compound & symmetry & functional & range-separation parameter μ [Å⁻¹] \\
\hline
CuAl2Si2As5 & P1 & a fit to the RPA's screening (on r2SCAN's bands) & 1.20 \\
GeIrSe & Pbca & a fit to the RPA's screening (on r2SCAN's bands) & 1.38 \\
orthorhombic indium(II) sulfide & Pnnm & a fit to the RPA's screening (on r2SCAN's bands) & 1.23 \\
B$_{6}$O$_{18}$SiSr$_{3}$Ti$_{2}$ & P$\bar{1}$ & a fit to the RPA's screening (on r2SCAN's bands) & 1.42 \\
Au$_{2}$HgO$_{4}$ & I4$_{1}$/a & a fit to the RPA's screening (on r2SCAN's bands) & 1.41 \\
MgBe4TeSe4 & I-4 & a fit to the RPA's screening (on r2SCAN's bands) & 1.23 \\
GeN$_{2}$OZn$_{2}$ & I$\bar{4}$m2 & a fit to the RPA's screening (on r2SCAN's bands) & 1.42 \\
AsKNa$_{2}$ & Fm$\bar{3}$m & a fit to the RPA's screening (on r2SCAN's bands) & 1.08 \\
LiVO$_{3}$ (lithium metavanadate) & R3c & a fit to the RPA's screening (on r2SCAN's bands) & 1.41 \\
clausthalite (lead(II) selenide) & - & a fit to the RPA's screening (on r2SCAN's bands) & 1.18 \\
Hf(SeO3)2 & P-3 & a fit to the RPA's screening (on r2SCAN's bands) & 1.34 \\
brannerite-type cadmium metavanadate & - & a fit to the RPA's screening (on r2SCAN's bands) & 1.40 \\
Al$_{2}$MgN$_{4}$Si & Cmc2$_{1}$ & a fit to the RPA's screening (on r2SCAN's bands) & 1.39 \\
B$_{4}$BeS$_{7}$ & C2 & a fit to the RPA's screening (on r2SCAN's bands) & 1.37 \\
ScTaO$_{4}$ (scandium orthotantalate) & P2$_{1}$/c & a fit to the RPA's screening (on r2SCAN's bands) & 1.43 \\
In$_{4}$S$_{3}$Se & Pm & a fit to the RPA's screening (on r2SCAN's bands) & 1.22 \\
BaGeSi & Pmn21 & a fit to the RPA's screening (on r2SCAN's bands) & 1.16 \\
Be4TeSe3 & I-42m & a fit to the RPA's screening (on r2SCAN's bands) & 1.26 \\